rev-vdW-DF2 run on CCH2CH2C adsorbed on the Ir(211) surface precovered with 3.7 × 10^14 O atoms/cm², 1.09 nm² surface supercell finished: shortest bond from adsorbate C to surface Ir = 2.04 Å, longest C-C bond length within the adsorbate = 1.58 Å, C-H bond length within the adsorbate = 1.10 Å